PBEsol predicts that a Hg-on-In substitution (site 2 of 3) in orthorhombic In5Th3 in No. 63 (1 in 20) has a substitution energy of 0.0 eV.
PBEsol gives an As-on-Si substitution in B20 RhSi (1 in 16) (remark: doubtful: it includes the strain energy of another functional's geometry) a substitution energy of 1.6 eV.
PET-OMAD-S (machine-learned potential) gives W substituting for Nb (4-fold site) in Nb8N5 in Cmmm (1 in 16) a substitution energy of 1.5 eV.
PBEsol gives an As-on-Se substitution (site 2 of 4) in triclinic KRbSe3 in No. 1 (1 in 18) a substitution energy of 1.7 eV.
r2SCAN+D3(BJ) gives a Ge-on-Si substitution in orthorhombic LaPt3Si in No. 25 (1 in 6) (remark: doubtful: it includes the strain energy of another functional's geometry) a substitution energy of 0.8 eV.
PBE+D3(BJ) gives a Bi-on-Se substitution (site 1 of 2) in hexagonal NbSeTe in No. 187 (1 in 12) a substitution energy of 1.8 eV.
PBEsol predicts that Au substituting for Zn in C15 HfZn2 in Fd-3m (1 in 16) (remark: doubtful: it includes the strain energy of another functional's geometry) has a substitution energy of -0.3 eV.
PBEsol gives a Te-on-Se substitution in stannite-type Cu2Se4SnZn (1 in 20) (remark: doubtful: it includes the strain energy of another functional's geometry) a substitution energy of 0.6 eV.
PET-OMat-S (machine-learned potential) gives a Sb-on-Sn substitution (site 2 of 2) in orthorhombic MoReS8Sn2 in No. 25 (1 in 4) (remark: doubtful: it includes the strain energy of another functional's geometry) a substitution energy of 0.5 eV.
r2SCAN+rVV10 predicts that V substituting for Mo (next to 6 S) in MoSSe in P-6m2 (1 in 8) (remark: doubtful: it includes the strain energy of another functional's geometry) has a substitution energy of -0.1 eV.
AM05 predicts that an Ag-on-Pb substitution in tetragonal O6PbSrTi2 in No. 107 (1 in 4) (remark: doubtful: it includes the strain energy of another functional's geometry) has a substitution energy of 4.0 eV.
PBEsol predicts that a N-on-C substitution (site 3 of 5) in monoclinic ordered Sn0.2Si0.8C in No. 8 (1 in 15) has a substitution energy of -1.1 eV.
PBEsol predicts that an O-on-N substitution in tetragonal Ga2NP in No. 115 (1 in 8) (remark: doubtful: it includes the strain energy of another functional's geometry) has a substitution energy of -1.9 eV.
PBE gives a Nb-on-Mo substitution in tetragonal C2MoSi in No. 115 (1 in 8) (remark: doubtful: it includes the strain energy of another functional's geometry) a substitution energy of -0.8 eV.
SevenNet-l3i5 (machine-learned potential) gives a Pd-on-Ru substitution in rhombohedral Co3GeRuSi3 in No. 146 (1 in 4) a substitution energy of 0.3 eV.
PBE predicts that a Sn-on-Mg substitution in trigonal GaLaMg in No. 157 (1 in 9) (remark: doubtful: it includes the strain energy of another functional's geometry) has a substitution energy of -0.2 eV.